DFT results

When the reaction Y* + F* + HCl(g) → YCl* + HF(g) at the added Y atom (originally bonded to 6 F) on YF3 (010) with one YF3 unit added (1.66 nm² surface cell) is calculated with rev-vdW-DF2//r2SCAN+rVV10 (remark: not checked against measurements), the reaction energy of the ligand's uptake is 0.11 eV.
We ran rev-vdW-DF2 on I-precovered Mo(321) (5.4 I per nm²) with adsorbed CHOH (surface cell area 1.11 nm²) and found that its net Bader charge on the adsorbate is -0.84 e, its work function change on adsorption is -0.13 eV and its highest harmonic wavenumber of the adsorbate is 3428 cm-1.
When a Ga atom (bonded to 4 O; 3.41 Å from the defect) (the lower in coupling of 2 such) at an O vacancy with two H 4.0 and 5.8 Å away (charge +2; as one H on metal and a hydroxyl; the missing O was bonded to 3 Ga; the metals nearest to the vacant site are Ga at 2.1 Å, Ga at 2.2 Å, Ga at 2.6 Å, Ga at 2.8 Å and Ga at 3.0 Å) in amorphous In-Ga oxide (In:Ga = 1:5) is calculated with DFT (r2SCAN) (remark: such values missed their lab check; a learned potential made the glass; includes a lasting rearrangement of the glass), the quadrupole coupling C_Q of ⁷¹Ga is -23.3 MHz and the field-gradient asymmetry η is 0.59.
We ran LAK on r2SCAN geometries on a Zn atom (bonded to 4 O; 3.87 Å from the defect) at an O vacancy (charge 0; the missing O was bonded to 1 Ga and 3 Zn; nearest metals Zn at 1.5 Å, Zn at 1.6 Å, Zn at 1.9 Å, Ga at 1.9 Å and Zn at 3.7 Å) in amorphous gallium zinc oxide with an atomic Ga:Zn ratio of 1:1 (remark: such values missed their lab check; a learned potential made the glass) and found that its quadrupole coupling C_Q of ⁶⁷Zn is -12.7 MHz.
When a ruthenium-for-zirconium substitution in monoclinic ZrO2 (P21/c, #14) (charge -3, spin 1/2, about C1 symmetry, nucleus: Zr with 7 O at 2.01 to 2.30 Å and 1 Ru at 2.79 Å, 2.79 Å from the atom with the most spin) is calculated with PBEsol on HSE06 geometries (remark: hardly checked against measurements for such a metal; this charge is never the stable one; the isotropic part lacks core polarization), the axial ⁹¹Zr hyperfine coupling b (A∥ = a + 2b) is 0.66 MHz.
We ran ωB97X-D3(BJ) on the transition state for the gas-phase ligand-exchange reaction Ti(CH3)Cl3 + SiH2I2 → Ti(CH3)Cl2I + SiH2ClI (singlet PES) and found that its Si-Cl distance (forming bond) is 2.28 Å and its Si-Cl Mayer bond order (forming bond) is 0.70.
When C absorbed interstitially just beneath the Ti5Si3(0001) surface with Si/Ti termination (2.1 C atoms/nm², lowest-energy site 2.15–4.3 Å below the surface) is calculated with r2SCAN+rVV10 on rescaled rev-vdW-DF2 geometries (remark: the same calculation in rev-vdW-DF2 missed its lab check on pure metals; the slab may have a lower magnetic state), the absorption energy (C taken from gaseous CH4 minus 2 H2, negative if exothermic) is -1.11 eV and the energy relative to C on the surface is -2.12 eV.
We ran transition-state theory with Eckart tunneling on r2SCAN-D4//ωB97X-D3(BJ) on the gas-phase protolysis Ti(N(CH3)2)2Cl2 + HI → Ti(N(CH3)2)2ClI + HCl (remark: the same calculation in ωB97M-V missed its lab check on rates) and found that its log10 of the rate constant in cm³ molecule⁻¹ s⁻¹ (100 °C, high-pressure limit) is -18.4, its log10 of the rate constant in cm³ molecule⁻¹ s⁻¹ (200 °C, high-pressure limit) is -17.4, its log10 of the rate constant in cm³ molecule⁻¹ s⁻¹ (300 °C, high-pressure limit) is -16.8 and its log10 of the rate constant in cm³ molecule⁻¹ s⁻¹ (400 °C, high-pressure limit) is -16.3.
We ran hybrid DFT (HSE06) on a pair made of a vanadium-for-silicon substitution and a beryllium-for-silicon substitution in 4H-SiC (4H, charge state -2, S = 1/2, hexagonal and quasi-cubic Si sites, approximately Cs symmetry) and found that its net spin on all the Be atoms is -0.01 electrons, its net spin on all the C atoms is -0.10 electrons, its net spin on all the Si atoms is 0.05 electrons and its net spin on all the V atoms is 1.05 electrons.
When CH3CHCHC adsorbed on the Co/Si-terminated CoSi2(110) surface is calculated with rev-vdW-DF2, the net Bader charge on the adsorbate is -1.54 e, the work function change on adsorption (one adsorbate per 1.21 nm²) is -0.54 eV and the highest harmonic wavenumber of the adsorbate is 3020 cm-1.
When a pair made of a silicon-for-gallium substitution and a lithium-for-gallium substitution in β-Ga2O3 (C2/m, #12) (charge 0, spin 1/2, on the Ga site with 4 O at a mean 1.84 Å and the Ga site with 4 O at a mean 1.84 Å, about C1 symmetry, nucleus: O with 3 Ga at 1.85 to 1.99 Å, 2.53 Å from the atom with the most spin) is calculated with PBEsol on HSE06 geometries, the isotropic ¹⁷O hyperfine coupling a is -21.1 MHz, the axial ¹⁷O hyperfine coupling b (A∥ = a + 2b) is -27.2 MHz, the quadrupole coupling eQVzz/h of ¹⁷O is 2.93 MHz and the net spin on the atom (in its Voronoi cell) is 0.168 electrons.
When a calcium-for-aluminum substitution in sapphire (Al2O3) (charge +2, spin 3/2, about C3 symmetry, nucleus: Ca with 6 O at 2.16 to 2.27 Å, part of the defect, 4.12 Å from the atom with the most spin) is calculated with PBEsol on HSE06 geometries (remark: the ground state is unsure; the isotropic part lacks core polarization), the isotropic ⁴³Ca hyperfine coupling a is -6.46 MHz and the axial ⁴³Ca hyperfine coupling b (A∥ = a + 2b) is 0.78 MHz.
When the gas-phase ligand exchange Pt(CH2CHCH2)2 + SiH3N(CH3)2 → Pt(CH2CHCH2)(N(CH3)2) + SiH3CH2CHCH2 is calculated with r2SCAN-D4//ωB97X-D3(BJ) (remark: not checked against measurements), the transition-state enthalpy at 298 K (relative to the separated reactants, singlet path, step 2 of 2) is 80.2 kJ/mol.
When AlN (P63mc) at a doping level of 1.3×10²¹ cm⁻³ (2.78% substitution of N by O) (regularly spaced neutral dopants, constrained to the pristine r2SCAN cell, no SO coupling) is calculated with DFT (r2SCAN) (remark: the same calculation in HSE06 missed its lab check; the sampled k-points may miss some valleys), the rise of the absorption edge (undoped host with as many electrons in jellium) is 0.934 eV, the optical effective mass (undoped host with as many electrons in jellium) is 0.496 m_e and the unscreened plasma energy (undoped host with as many electrons in jellium) is 1.93 eV.
We ran rev-vdW-DF2 on SiH2Cl on the Ni-terminated (100) surface of δ-Ni2Si (axes b < a < c) bearing 5.7 Cl atoms per nm² (surface cell area 1.05 nm²) and found that its net Bader charge on the adsorbate is 0.16 e, its work function change on adsorption is -0.30 eV and its highest harmonic wavenumber of the adsorbate is 2185 cm-1.
We ran PBEsol ΔSCF on r2SCAN+rVV10 geometries on a surface Al atom (bonded to 8 Al, and to O of the adsorbate; level with the adsorbate-free surface's top heavy atom) beside reacted W(CO)6 (split into C6O5W (on Al) and O (on Al)) on clean Al(111) (adsorption density 0.91 nm⁻²) (remark: its lab check passed, but had no case like this; other products may be lower) and found that its core-level Al 2p3/2 binding energy (from the Fermi level, calibrated to one measured line) is 73.09 eV and its core-level Al 2p3/2 binding-energy shift (relative to the substrate's own line) is 0.45 eV.
When Ni(CO)4* ⟶ Ni(CO)3* + CO* on Ni/Si-terminated NiSi(111) with an Cl areal density of 5.2 atoms per nm² (surface cell area 1.16 nm²) is calculated with optB88-vdW//rev-vdW-DF2 (remark: the same calculation in rev-vdW-DF2 missed its lab check on clean surfaces' barriers; the barrier may be far too high, as the path may not begin at the reactant's lowest pose; the layer rearranges into a higher form than its reference, and a lower one may exist; the search may have missed a lower arrangement of the layer; the barrier may be far too high, as the top wasn't joined to the reactant; no saddle, as the path falls straight to the products), the energy of the proposed path's top relative to the gas-phase reactant is 0.48 eV.
When the product complex of the gas-phase protolysis Nb((CH3)3CN)(N(CH3)2)3 + N2H4 → Nb((CH3)3CN)(N(CH3)2)2(NH2NH) + HN(CH3)2 (calculated as a singlet) is calculated with ωB97X-D3(BJ), the H-N distance (bond that the reaction forms) is 1.01 Å and the H-N Mayer bond order (bond that the reaction forms) is 0.94.
When a shorted capacitor of wurtzite Al0.67Sc0.33N (0001) between Mo(110) electrodes (8 cation planes thick, ordered alloy with zigzag chains of the rarer cation, bcc Mo strained to fit the film, abrupt single-domain model, with 1/3 N removed for each outermost cation at its top interface, polarized toward the top interface) is calculated with LDA on r2SCAN+rVV10 geometries (remark: not checked against measurements), the shift of the top interface's electron barrier from the stoichiometric interface's is -0.37 eV.
We ran r2SCAN+rVV10 on the band of the wag of GeH2 bonded to two Ge (mixed with the bend of SiH bonded to Ge and two Si; one mode per cell) at the reacting site after the step Ge2H6(g) → Ge2H5* + H* (at the two atoms of one dimer (bare Si and bare Ge)) on otherwise H-terminated Si(001)-2×1 (cell area 2.4 nm²) (remark: the product may have lower forms) and found that its share of the named motion in the band is 59 %.
We ran harmonic transition-state theory on rev-vdW-DF2 on the reaction SiH2Cl2* → SiH2Cl* + Cl* on Si-terminated Mo3Si(110) precovered with 17.7 Mo per nm² (1.35 nm² cell) (remark: this method missed its lab check on clean surfaces' barriers; an adsorbed state may be short-lived; it may split as it lands; may be too fast, as any rise to the separated fragments isn't counted; a reactant or product has no intact minimum; further bonds break past the saddle) and found that its log10 of the forward rate constant in s⁻¹ (200 °C) is 12.4, its log10 of the forward rate constant in s⁻¹ (300 °C) is 12.5 and its log10 of the forward rate constant in s⁻¹ (400 °C) is 12.5.
When a pair made of an indium vacancy and a tin-for-gallium substitution in InGaZnO4 (P2/m, #10) (ordered-cation cell, In site, coordination number 6 (O), d_avg = 2.19 Å, M = 2 μB (q = +2), M = 1 μB (q = +1)) is calculated with DD-r2SCAN (remark: the same atoms are lower as another defect; such values missed their lab check), the emission width at 0 K (electron capture at charge +2) is 0.51 eV.
When V_O near the a-Al2O3/1L-MoS2 interface (3.7 Å into the amorphous Al2O3 from interface 1, total charge 0, reaction: the O vacancy + H2 → 2 H on its cations) is calculated with r2SCAN+rVV10 (remark: one path at one site in one model; an end point may not be fully relaxed; may include a change elsewhere in the stack; only H's modes are counted, with one too many at the saddle; not checked against measurements), the zero-point correction to the forward barrier (with hydrogen) is -0.118 eV, the zero-point correction to the forward barrier (with deuterium) is -0.084 eV, the zero-point correction to the reverse barrier (with hydrogen) is -0.192 eV, the zero-point correction to the reverse barrier (with deuterium) is -0.136 eV, the zero-point correction to the reaction energy (with hydrogen) is 0.074 eV and the zero-point correction to the reaction energy (with deuterium) is 0.052 eV.
When the reaction GeCl4(g) → GeCl3* + Cl* (dissociative adsorption; GeCl3 goes to the Sn atom and Cl to the Ge atom) at neighbouring atoms of two dimers in one row (bare Ge and bare Sn) on otherwise H-terminated Ge(001)-(2×1) (2.56 nm² surface cell) is calculated with r2SCAN+rVV10 (remark: not checked against measurements), the adsorption energy before reaction (negative if bound) is -0.48 eV and the reaction energy (from the separated reactants to the product) is -2.40 eV.
We ran RPBE//rev-vdW-DF2 on the reaction CuI(g) → Cu(s) + 1/2 I2(g) (remark: this method missed its lab check, putting depositions too far uphill) and found that its electronic reaction energy is -1.14 eV, its reaction free energy with each gas at 1 bar (200 °C) is -0.67 eV, its reaction free energy with each gas at 1 bar (300 °C) is -0.58 eV and its reaction free energy with each gas at 1 bar (400 °C) is -0.49 eV.
When the reaction Si2H6(g) + H* → Si2H5* + H2(g) (exchange with a surface group; the molecule's Si atom gives one of its own H atoms to the leaving group, and takes the surface's) at a surface Ge atom on H-covered Ge(001)-2×1 (2.56 nm² surface cell) is calculated with ωB97M-V//r2SCAN+rVV10 (remark: not checked against measurements), the adsorption energy before reaction (negative if bound) is -0.51 eV, the reaction energy (from the separated reactants to the separated products) is -0.44 eV, the reaction energy (from the separated reactants to the adsorbed products, before desorption) is -0.52 eV and the desorption energy of the gaseous product is 0.08 eV.
When an O atom (bonded to 3 In and 1 Zn; 1.79 Å from the defect) at interstitial H (charge +1; as a hydroxyl; nearest metals In at 2.3 Å, In at 2.5 Å, In at 2.6 Å, Zn at 2.7 Å and In at 2.8 Å) in amorphous In-Ga-Zn oxide (In:Ga:Zn = 3:2:1) is calculated with DFT (r2SCAN) (remark: not checked against measurements; a learned potential made the glass; without the cell's charged background, about 0.2 eV higher per unit of positive charge; with the core hole its sign may differ), the initial-state O 1s binding-energy shift (relative to its element's mean in the defect-free film) is 0.04 eV and the initial-state O 1s binding-energy shift (relative to the same atom without the defect) is 0.19 eV.
When atomic I adsorbed on Si-terminated PtSi(011) (axes b < a < c) precovered with 5.1 F per nm² (1.58 nm² cell) is calculated with RPBE//rev-vdW-DF2 (remark: the same calculation in rev-vdW-DF2 missed its lab check on clean surfaces), the adsorption energy (negative if bound) is -0.96 eV and the change in adsorption energy from the clean surface (positive if weaker) is 1.35 eV.
We ran r2SCAN+rVV10 on CH4 on graphite(0001) (non-dissociative adsorption, θ = 0.77 nm⁻²) and found that its net Bader charge on the adsorbate is 0.00 e and its work function change on adsorption is -0.01 eV.
When atomic N adsorbed on TiN(111), with a full layer of F in the places of the next N (1.08/nm² coverage) is calculated with vdW-DF2 (remark: not checked against measurements; an idealized termination; a bond of the surface opens), the adsorption energy (negative if bound) is -6.13 eV and the adsorption energy (against half a free N2 molecule) is -1.02 eV.
When a surface Ga atom (bonded to 3 As, and to C of the adsorbate; 0.5 Å below the adsorbate-free surface's top heavy atom) beside intact adsorbed CO on bare (110) face of GaAs (adsorption density 0.74 nm⁻²) is calculated with HSE06 ΔSCF on r2SCAN+rVV10 geometries (remark: its lab check passed, but had no case like this), the core-level Ga 2p3/2 binding-energy shift (relative to the substrate's own line) is 0.31 eV.
When an O atom (neighbours Zn at 1.83 Å (which has 3 O), Zn at 2.07 Å (4 O), Zn at 2.08 Å (4 O), Zn at 2.09 Å (4 O); 2.38 Å from the defect) at an O vacancy (charge +2; the missing O was bonded to 1 In and 3 Zn; nearest metals Zn at 2.1 Å, Zn at 2.3 Å, In at 2.6 Å, Zn at 2.9 Å and Zn at 2.9 Å) in amorphous In-Zn oxide (In:Zn = 1:2) is calculated with r2SCAN with half a core hole (remark: such values missed their lab check; a learned potential made the glass), the shift of the onset of the O K-edge absorption (relative to the same atom without the defect) is -0.63 eV and the shift of the centroid of the O K-edge absorption (relative to the same atom without the defect) is -0.62 eV.